DFT results

Hf₃NiSi₄ [Pm] by PET-OMat-S (machine-learned potential) -> GH 47.69 GPa, Young's modulus E in the Hill approximation 125.6 GPa, highest phonon frequency at q = 0 for the cell used in the calculation 419.4 cm-1, isotropic Poisson ratio (VRH) 0.317, longitudinal acoustic velocity (polycrystalline average) 4.442 km s⁻¹, polycrystalline shear wave velocity 2.300 km s⁻¹